DD-PBE0 on HSE06 geometries predicts that Zn on Al's site next to interstitial H in alpha-Al2O3 (R-3c) (charge -1, spin 1/2, about C3 symmetry, nucleus: Al with 6 O at 1.88 to 1.97 Å and 1 H at 1.95 Å, 1.95 Å from the atom with the most spin) (remark: this charge is never the stable one) has a quadrupole coupling eQVzz/h of ²⁷Al of 1.15 MHz and a net spin on the atom (in its Voronoi cell) of 0.002 electrons.